Simulation summary

Cu$_3$F$_{12}$K$_3$Mn (space group P$\bar{1}$, No. 2) / r2SCAN / density: 3.78 g/cm3 / formation energy ΔE$_{cp}$ relative to the most competing phases: 22 meV atom⁻¹ / atomisation energy per atom: 3.95 eV per atom
Au$_2$Ni$_3$Zr (space group P6$_3$mc, No. 186), spin-restricted / r2SCAN / density: 12.78 g/cm3 / atomisation energy per atom: 4.76 eV per atom / D(E$_F$): 0.33 per eV per atom
Cl$_3$I$_3$LuY (space group C2, No. 5) / r2SCAN+rVV10 / density: 3.26 g/cm3 / formation energy ΔE$_{cp}$ relative to the most competing phases: 62 meV atom⁻¹ / atomisation energy per atom: 4.21 eV per atom
CaGaN$_2$Na (space group Ima2, No. 46) / r2SCAN+rVV10 / density: 3.85 g/cm3 / atomisation energy per atom: 3.81 eV per atom